DD-RSH-CAM gives phosphorus replacing oxygen in cubic perovskite strontium titanium oxide (remark: this charge state isn't settled) a distance from the P atom to its nearest neighbour, O (charge +7) of 1.52 Å and a displacement of the P atom from the lattice site (charge +7) of 1.05 Å.
DD-RSH-CAM predicts that interstitial phosphorus in MgZnO₂ in Pmc2₁, no. 26 (an ordered alloy) (remark: this charge state isn't settled) has a distance from the P atom to its nearest neighbour, O (charge +5) of 1.52 Å, a distance from the P atom to its nearest neighbour, O (charge +3) of 1.57 Å, a distance from the P atom to its nearest neighbour, O (charge +1) of 1.57 Å, a distance from the P atom to its nearest neighbour, O (charge 0) of 1.56 Å and a distance from the P atom to its nearest neighbour, O (charge -1) of 1.68 Å.
DD-RSH-CAM predicts that P on O's site in monoclinic HfO2 in P21/c (on the 4e site with 3 Hf + 1 O neighbours at a mean 2.19 Å) has a distance from the P atom to its nearest neighbour, O (charge +7) of 1.51 Å and a displacement of the P atom from the lattice site (charge +7) of 2.49 Å.